monoclinic W₂SSe₃ (space group #12), +2% biaxial strain in the (100) plane
functional: PBE+D3(BJ)
energy relative to the unstrained cell: 11.06 meV/atom
mean in-plane stress, positive in tension: 4.626 GPa

trigonal Mg₂SiO₄ (space group #164), +2% uniaxial strain along [0001]
functional: rigid-ion Morse (force field)
energy relative to the unstrained cell: 3.808 meV/atom
uniaxial stress, positive in tension: 5.701 GPa

rhombohedral ScZnInO₄ (space group #160), -1% biaxial strain in the (0001) plane
functional: PBE
energy relative to the unstrained cell: 2.771 meV/atom
mean in-plane stress, positive in tension: -3.206 GPa

FeAl (space group Pm-3m), +2.4% biaxial strain in the (001) plane
functional: CHGNet 0.3.0 (machine-learned potential)
energy relative to the unstrained cell: 5.666 meV/atom
mean in-plane stress, positive in tension: 3.091 GPa

trigonal Mg₂CdZnO₄ (space group #156), +1% biaxial strain in the (11-20) plane
functional: WC
energy relative to the unstrained cell: 1.138 meV/atom
mean in-plane stress, positive in tension: 1.487 GPa

hexagonal YGa₂ (space group #191), -3% uniaxial strain along [0001]
functional: LDA
remark: doubtful
energy relative to the unstrained cell: 2.268 meV/atom

monoclinic BaCaAl₇Ga (space group #3), -1% biaxial strain in the (010) plane
functional: SevenNet-l3i5 (machine-learned potential)
energy relative to the unstrained cell: 0.987 meV/atom
mean in-plane stress, positive in tension: -0.703 GPa

TaNi3 (space group Pmmn), -2.4% uniaxial strain along [001]
functional: EAM (force field)
energy relative to the unstrained cell: 4.565 meV/atom
uniaxial stress, positive in tension: -5.258 GPa

monoclinic MgZnO₂ (space group #8), -1% biaxial strain in the (010) plane
functional: PBEsol
energy relative to the unstrained cell: 1.300 meV/atom
mean in-plane stress, positive in tension: -1.615 GPa

tetragonal CaHfNi₂C₂ (space group #115), -3% biaxial strain in the (001) plane, other dimensions held
functional: PET-OMat-S (machine-learned potential)
energy relative to the unstrained cell: 33.33 meV/atom
mean in-plane stress, positive in tension: -12.97 GPa

WTiO4 (space group Cmmm), -1% biaxial strain in the (010) plane
functional: PET-OMat-S (machine-learned potential)
remark: doubtful: it relaxed to a cell whose proportions differ from the given one's by over 8%
energy relative to the unstrained cell: 3.279 meV/atom
mean in-plane stress, positive in tension: -4.774 GPa

NaSbSeTe, sheet, -2.4% uniaxial strain along a shortest lattice vector
functional: rev-vdW-DF2
energy relative to the unstrained cell: 3.080 meV/atom
uniaxial stress, positive in tension: -1.629 N/m

tetragonal Sr₃HfZr₂O₉ (space group #123), -1% uniaxial strain along [001]
functional: revTPSS
energy relative to the unstrained cell: 1.636 meV/atom
uniaxial stress, positive in tension: -3.354 GPa

FeB-type TiSi (space group #62), +3% biaxial strain in the (010) plane
functional: PBEsol
remark: doubtful
energy relative to the unstrained cell: 21.50 meV/atom

orthorhombic InGaTe₂ (space group #23), -0.8% biaxial strain in the (001) plane
functional: MACE-MPA-0 (machine-learned potential)
energy relative to the unstrained cell: 0.600 meV/atom
mean in-plane stress, positive in tension: -0.387 GPa

hexagonal GeSi₂C₃ (space group #186), -2.4% biaxial strain in the (11-20) plane
functional: MACE-MPA-0 (machine-learned potential)
energy relative to the unstrained cell: 18.67 meV/atom
mean in-plane stress, positive in tension: -11.51 GPa